HSE06 predicts that an O vacancy with added H near the HfO₂/GaN(0001) interface (0.8 Å into the amorphous HfO2 from interface 1, the Ga face, (0001), of GaN against HfO2) (remark: one site in one model; includes a wider rearrangement of the stack; a lower structure may be missing; not checked against measurements) has a final-minus-initial energy of the passivation reaction, exchanging atoms with molecular H₂, at E_F = E_v + E_g/2 of GaN of -0.87 eV.
HSE06 predicts that a V_O–H complex near the a-Al₂O₃/β-Ga₂O₃(2̄01) interface (1.4 Å into the amorphous Al2O3 from interface 1) (remark: one site in one model; a lower structure may be missing; the passivant doesn't stay bonded at the defect; its depth differs with its charge; not checked against measurements) has a passivation reaction energy (negative if exothermic) exchanging atoms with H2 molecules (Fermi level at mid-gap of β-Ga2O3) of -1.78 eV.
r2SCAN predicts that a P vacancy with added H near the interface of Al2O3 on In-terminated InP(001) (2.0 Å into the InP from interface 1, the upper cation-terminated (001) face of InP against Al2O3) (remark: one site in one model; includes a wider rearrangement of the stack; not checked against measurements) has a final-minus-initial energy of the passivation reaction, exchanging atoms with molecular H₂, at E_F = E_v + E_g/2 of InP of 0.15 eV.
HSE06 predicts that a near-interface O vacancy with H incorporated in an amorphous Al₂O₃/bixbyite In₂O₃(001) stack (0.0 Å into the amorphous Al2O3 from interface 2) (remark: one site in one model; includes a wider rearrangement of the stack; a lower structure may be missing; the passivant doesn't stay bonded at the defect; not checked against measurements) has a reaction energy of defect passivation against H₂ molecules, with E_F half the band gap below the conduction band edge of bixbyite-structured In₂O₃ (negative for an exothermic reaction) of -1.83 eV.
HISS gives Ge_db + H (site back-bonded to three Ge) near the interface of a GeO₂ film on a Ge(110) substrate (0.9 Å into the Ge from interface 1) (remark: one site in one model; a lower structure may be missing; not checked against measurements) an E(products) − E(reactants) for passivation by atom exchange with molecular H₂, with ε_F at germanium midgap of -0.85 eV.
HISS gives V_O + H near the interface of a-SiO₂ on a-InGaZnO₄ (6.4 Å into the amorphous InGaZnO4 from interface 1) (remark: one site in one model; the defect moves or rebonds away from this site; a lower structure may be missing; the passivant doesn't stay bonded at the defect; includes a wider rearrangement of the stack; an unsure charge correction; its depth differs with its charge; not checked against measurements) an E_reaction (passivation, H₂ reservoir) at E_F = E_midgap of amorphous InGaZnO₄, negative for exothermic of -1.79 eV.
HSE06+D3(BJ) gives a complex of one oxygen vacancy and 2 hydrogen atoms near the interface of amorphous Al₂O₃ on single-layer WSe₂ (1.7 Å into the amorphous Al2O3 from interface 1) (remark: one site in one model; not checked against measurements) a passivation energy with atoms taken from or released to H₂ molecules, E_F at mid-gap of 1L WSe₂ (negative exothermic) of -0.48 eV.
HSE06 predicts that Si on Ga's site with added H near the interface of Si3N4 on the polar faces of Al0.25Ga0.75N (3.2 Å into the Al0.25Ga0.75N from interface 1, the metal face, (0001), of Al0.25Ga0.75N against Si3N4) (remark: one site in one model; the passivant doesn't stay bonded at the defect; not checked against measurements) has a final-minus-initial energy of the passivation reaction, exchanging atoms with molecular H₂, at E_F = E_v + E_g/2 of Al₀.₂₅Ga₀.₇₅N of 0.68 eV.
HSE06 predicts that a C dangling bond (backed by three Si) with added H near the interface of SiO2 on the polar faces of 4H-SiC (model 4) (0.9 Å into the 4H-SiC from interface 2, the C face, (000-1), of 4H-SiC against SiO2) (remark: one site in one model; a lower structure may be missing; this method missed its lab check) has a ΔE_pass (molecular H₂ reference, E_F at 4H-SiC midgap, negative if exothermic) of -2.11 eV.
r2SCAN predicts that an N dangling bond (backed by two Si) with added H near the interface of Si3N4 on the polar faces of GaN (5.4 Å into the amorphous Si3N4 from interface 1, the Ga face, (0001), of GaN against Si3N4) (remark: one site in one model; a lower structure may be missing; not checked against measurements) has a final-minus-initial energy of the passivation reaction, exchanging atoms with molecular H₂, at E_F = E_v + E_g/2 of GaN of -2.30 eV.
HSE06 gives an O-vacancy–2H complex near the interface of an Al₂O₃ overlayer on Al₀.₂₅Ga₀.₇₅N(0001) (0.8 Å into the amorphous Al2O3 from interface 1, the Ga face, (0001), of Al0.25Ga0.75N against Al2O3) (remark: one site in one model; a nearby site is lower; a lower state of another sort isn't counted; a lower structure may be missing; not checked against measurements) a final-minus-initial energy of the passivation reaction, exchanging atoms with molecular H₂, at E_F = E_v + E_g/2 of Al₀.₂₅Ga₀.₇₅N of -0.21 eV.
HSE06 predicts that an O dangling bond (backed by one Si) with added H near the interface of SiO2 on Si(110) (model 2) (3.6 Å into the amorphous SiO2 from interface 2) (remark: one site in one model; a lower structure may be missing; this method missed its lab check) has an E(products) − E(reactants) for passivation by atom exchange with molecular H₂, with ε_F at silicon midgap of -2.34 eV.
HSE06 gives V_O + H near the interface of a-Al₂O₃ on a-SiO₂ (5.2 Å into the amorphous Al2O3 from interface 1) (remark: one site in one model; includes a wider rearrangement of the stack; a lower structure may be missing; the passivant doesn't stay bonded at the defect; its depth differs with its charge; not checked against measurements) an E_reaction (passivation, H₂ reservoir) at E_F = E_midgap of amorphous Al₂O₃, negative for exothermic of -1.03 eV.
HISS predicts that defect complex of W_Zn and H near the interface of amorphous Al₂O₃ on amorphous InGaZn₄O₇ (2.7 Å into the amorphous InGaZn4O7 from interface 1) (remark: one site in one model; includes a wider rearrangement of the stack; an unsure charge correction; not checked against measurements) has an E_reaction (passivation, H₂ reservoir) at E_F = E_midgap of amorphous InGaZn₄O₇, negative for exothermic of -1.75 eV.